HSE06 gives interstitial gold in low quartz (silica) (charge +2, spin 1/2, about C2 symmetry, nucleus: Si with 4 O at 1.57 to 1.70 Å, 2.88 Å from the atom with the most spin, mean of 2 alike) (remark: the isotropic part lacks core polarization) a ²⁹Si principal hyperfine coupling constant (smallest in magnitude) of 4.78 MHz, a ²⁹Si principal hyperfine coupling constant (intermediate in magnitude) of 5.22 MHz and a ²⁹Si A-tensor eigenvalue of greatest magnitude of 6.05 MHz.
ωB97M(2)//PBE0-D3(BJ) predicts that the gas-phase reaction Ru(iPr-amd)2(CO)2 → Ru(iPr-amd)2(CO) + CO (iPr-amd: N,N'-diisopropylacetamidinato) (remark: this method missed its lab check) has a bond dissociation energy at 298 K (as an enthalpy) of 200.0 kJ/mol.
DD-PBE0 on HSE06 geometries gives interstitial hydrogen complexed with the nitrogen self-interstitial in wurtzite aluminum nitride (P63mc) (charge -1, spin 1/2, about Cs symmetry, nucleus: Al with 4 N at 1.76 to 1.92 Å, 1.76 Å from the atom with the most spin) (remark: this charge is never the stable one; the isotropic part lacks core polarization) an isotropic ²⁷Al HFCC of -26.2 MHz and a ²⁷Al anisotropic hyperfine constant b (A∥ = a + 2b) of 2.86 MHz.
r2SCAN+rVV10 predicts that adsorbed In cluster of size n = 2 on W(110) (most stable configuration found, no reaction with the surface) (remark: this method missed its lab check) has a cluster binding energy per atom vs. separated adatoms on the surface (positive = bound) of 0.10 eV, a binding energy of one atom to the rest of the adsorbed cluster, relative to an isolated adatom (positive if bound) of 0.21 eV and a per-atom atomization energy of the supported cluster, to free atoms and the bare surface of 3.45 eV.
rev-vdW-DF2//r2SCAN+rVV10 gives the reaction [C2H3O2]* + MoOF4 → F* + [C2H3O2]MoOF3* at a full inhibitor layer of acetic acid (bound by AcOH + OH* → C2H3O2* + H2O; 5.4 per nm²), less one molecule per cell, on amorphous Al2O3 with 7.2 OH per nm² (1.11 nm² cell) (remark: not checked against measurements; an unconfirmed saddle; one patch of a glass that a learned potential made; the reference layer relaxed to a lower form; the slab has a lower form) an apparent activation energy relative to the separated reactants of -0.07 eV and an activation barrier relative to the adsorbed state of 0.79 eV.
r2SCAN on r2SCAN+rVV10 geometries gives an N atom (bonded to O and Co, and to Ni and Al of the surface) of intact adsorbed Co(CO)3(NO) on bare NiAl(110) (coverage 1.08 per nm²) a Bader atomic charge q(N) in the electronic ground state of -0.80 e, a Bader charge of N with the core hole (hole charge included) of -0.84 e and a screening electrons gained by the adsorbate with the core hole (Bader count, which overstates charge transfer) of 0.86.
LAK on r2SCAN geometries gives an In atom (bonded to 6 O; 2.63 Å from the defect) at interstitial H (charge -1; as H on metal; nearest metals In at 1.8 Å, Ga at 2.4 Å, In at 2.6 Å, In at 3.2 Å and Zn at 3.4 Å) in amorphous In-Ga-Zn-O (In:Ga:Zn = 2:1:1) (remark: such values missed their lab check, which had only other elements; a learned potential made the glass; usually not the lowest form at this charge; includes a lasting rearrangement of the glass; the sign means little, as η is near 1) a ¹¹⁵In NMR quadrupolar coupling parameter C_Q of 229 MHz.
r2SCAN+rVV10 gives the etch step (*Si)(*SiH)2SiH + MeOH(g) → (*Si)(*SiH)2Si(OCH3) + H2(g) (MeOH replacing H) on Si(110), with one H on each top Si atom (1.25 nm² cell) a Si-O distance at the transition state (a bond that the reaction forms) of 1.88 Å, a H-H distance at the transition state (a bond that the reaction forms) of 1.11 Å, an oxygen–hydrogen separation in the transition state for the bond that breaks of 1.14 Å, a silicon–hydrogen separation in the transition state for the bond that breaks of 1.76 Å and a transition-state imaginary frequency ν‡ (lower limit) of 1155 cm-1.
transition-state theory on rev-vdW-DF2//r2SCAN+rVV10 predicts that bis(ethylcyclopentadienyl)ruthenium adsorbed on a full inhibitor layer of (dimethylamino)trimethylsilane (bound by SiMe3(NMe2) + H* → SiC3H9* + C2H7N; 3.4 per nm²) on a-TiO2 (4.1 OH/nm²) (A = 1.46 nm², P = 10 Pa) (remark: not checked against measurements; one patch of a glass that a learned potential made; with estimated vibrations) has a log10 θ_eq of the intact molecule at 250 °C, neglecting reactions of -8.9.
ωB97M-V//ωB97X-D3(BJ) gives gaseous Mo(PH3) (name: (phosphine)molybdenum) (remark: the quintet is spin-contaminated, so the true gap may differ much; a species has a lower, rearranged form) a septet → quintet electronic energy change ΔE_el of 0.25 eV.
HSE06 predicts that interstitial W in monoclinic HfO2 (P21/c) (in the lowest form on its migration path) (remark: a rival form or path lies close; not checked against measurements) has a relaxation volume (charge state +2, electron reservoir at the VBM) of 13.5 Å3 and a relaxation volume in charge state +2 with the Fermi level at the conduction band minimum of 13.6 Å3.
LAK on r2SCAN geometries predicts that an O atom (neighbours Ga at 1.93 Å (which has 5 O), Ga at 1.96 Å (3 O), In at 2.19 Å (5 O); 2.74 Å from the defect) at an O vacancy holding two H (charge +1; as H2; the missing O was bonded to 3 Ga; nearest metals Ga at 1.9 Å, Ga at 2.4 Å, Ga at 2.8 Å, Ga at 3.0 Å and Ga at 3.2 Å) in amorphous In-Ga-Zn-O (In:Ga:Zn = 1:4:1) (remark: a learned potential made the glass; this form is never the stable one in HSE06) has a spin-up minus spin-down s-electron count in the atomic PAW sphere of 0.007 electrons and a spin-up minus spin-down p occupancy of the atom's PAW sphere of 0.052 electrons.
LAK on r2SCAN geometries predicts that an In atom (neighbours O at 2.09, 2.14, 2.20, 2.24, 2.27 and 2.58 Å; nearest metal Ga at 3.14 Å; 4.97 Å from the defect) at an O vacancy holding one H (charge 0; as H on metal; the missing O was bonded to 1 In, 1 Ga and 1 Zn; nearest metals Ga at 2.0 Å, In at 2.0 Å, Zn at 2.1 Å, Zn at 2.8 Å and Ga at 3.0 Å) in a-InGaZnO4 cooled at a rate of 3 × 10¹² K/s (remark: not checked against measurements; a learned potential made the glass; it may ionize in a larger cell; the isotropic part lacks core polarization; this form is never the stable one in HSE06) has an isotropic part of the ¹¹⁵In hyperfine tensor of 114 MHz, an A_min(¹¹⁵In) (hyperfine principal value of smallest magnitude) of 114 MHz, a ¹¹⁵In HFCC (intermediate-magnitude principal component) of 114 MHz and a largest-magnitude principal value of the ¹¹⁵In hyperfine tensor of 116 MHz.
HSE06 on r2SCAN+rVV10 geometries predicts that non-polar orthorhombic (Pbcn) HfO2 with Y on 12.5% of the cation sites and Nb on 12.5% of the cation sites (stress-free, one quasi-random Hf24Y4Nb4O64 cell) (remark: not checked against measurements) has a calculated band gap (counting any defect levels) of 5.2 eV.
harmonic transition-state theory on optB88-vdW//rev-vdW-DF2 predicts that the reaction TaBr3* → TaBr2* + Br* on Si-terminated TaSi2(10-12) (remark: the same calculation in rev-vdW-DF2 missed its lab check on barriers) has a log10 of the reverse rate coefficient in s⁻¹ per surface site at 300 °C, for unit coverages of the reacting species of 9.5.
scalar-relativistic CCSD(T) predicts that an isolated Y⁰–Sb⁰ atom pair (zero of energy at infinitely separated atoms, lowest electronic state obtained) (remark: not checked against measurements) has a pair interaction energy at an interatomic distance of 0.4 Å of 5491.7 eV, a pair interaction energy at an interatomic distance of 0.45 Å of 3908.1 eV, a pair interaction energy at an interatomic distance of 0.5 Å of 2883.3 eV, a pair interaction energy at an interatomic distance of 0.6 Å of 1674.4 eV, a pair interaction energy at an interatomic distance of 0.7 Å of 1000.0 eV and a pair interaction energy at an interatomic distance of 0.8 Å of 600.3 eV.
HSE06 on r2SCAN+rVV10 geometries predicts that a (0001)-cut slab of B4 (wurtzite, P63mc) ZnO with 3 cationic layers and vacuum on both sides (2×2 cell, with 1 × (O²⁻ added on the positive face and O²⁻ taken off on the negative face) per 36 Å² cell) (remark: not checked against measurements) has a specific surface energy (mean of both faces) of 1.5 J/m2, a formation energy E_f with respect to bulk wurtzite (P63mc) of 553.4 meV per cation and a vacuum-level shift on going from the negatively to the positively polarised face of -0.10 eV.
ωB97X-D3(BJ) predicts that the product complex of the gas-phase protolysis Rh(acac)(cod) + HI → Rh(cod)I + Hacac (singlet; Hacac: acetylacetone (enol), acac: acetylacetonate, cod: 1,5-cyclooctadiene) has a separation of the hydrogen and oxygen atoms between which the reaction forms a bond of 1.00 Å and a Mayer bond order of the new H–O bond made by the reaction of 0.90.
ωB97M(2) with measured sublimation enthalpies gives the reaction Ir(EtCp)(cod)(g) + 81/4 O2(g) → Ir(s) + 15 CO2(g) + 21/2 H2O(g) (cod: 1,5-cyclooctadiene) (remark: the same calculation in ωB97M-V missed its lab check) a heat of reaction at 298 K (ΔH) of -86.63 eV.
ωB97X-D3(BJ) gives the transition state of the gas-phase reaction HfCl4 + HOSiH2OSiH2OH → Hf(OSiH2OSiH2OH)Cl3 + HCl (singlet path; path: direct proton transfer from the second OH; second reactant: a molecular model of a pair of neighbouring silanols; surface modeled: silica) a length of the breaking Hf–Cl bond of 2.72 Å, an order of the breaking hafnium-chlorine bond from Mayer analysis of 0.46, a H-O distance (shorter breaking bond) of 0.97 Å, a H-O Mayer bond order (shorter breaking bond) of 0.90, a H-O distance (longer breaking bond) of 1.44 Å and a H-O Mayer bond order (longer breaking bond) of 0.19.
RPBE//rev-vdW-DF2 gives the reaction RhH(PF3)4(g) + 2 SiH2I2(g) → RhSi(s) + SiI4(g) + 4 PF3(g) + 5/2 H2(g) (remark: this method missed its lab check, putting depositions too far uphill) a ZPE-uncorrected reaction energy (electronic energies only) of 0.09 eV, a reaction free energy at 200 °C with each gas at 1 bar of -3.07 eV, a reaction free energy at 300 °C with each gas at 1 bar of -3.66 eV and a reaction free energy at 400 °C with each gas at 1 bar of -4.25 eV.
r2SCAN-D4/SMD//B3LYP-D4 predicts that peracetic acid oxidation of the Ge-H bond of the germanium model cluster Ge(GeH3)3-H in water (+3 explicit H2O, 1 M etchant, 1-step oxidation) (remark: this method missed its lab check; the change with temperature is unreliable; B3LYP-D4 and ωB97M-V disagree, so the saddle may be misplaced; ωB97M-V's barriers for Ge and SiGe are far above those from measured etch rates) has a common logarithm of the transition-state theory (TST) rate per bond per second in 1 molar etchant at 80 °C of 2.9.
ωB97M-V/SMD//B3LYP-D4 predicts that the aqueous oxidation of the Si-Si bond of SiH2(OH)-SiH2BH3⁻ (a cluster model of boron-doped silicon) by H2O2 (microsolvated by 3 additional H2O, etchant at 1 M, multistep oxidative route, not the lowest identified) (remark: this method missed its lab check) has a free energy of activation ΔG_act (25 °C, max. rise from reactants or any prior minimum) of 124.4 kJ/mol.
a collision-limit estimate on CCSD(T)//PBE0-D3(BJ) with Lindemann falloff predicts that the gas-phase reaction BH2N(C(CH3)(NCH3))(CH3) → BH2N(C(CH3)(N))(CH3) + CH3 (remark: not checked against measurements) has a decadic logarithm of the maximum rate coefficient in s⁻¹ at 300 °C in 100 Pa of N2 of -9.9.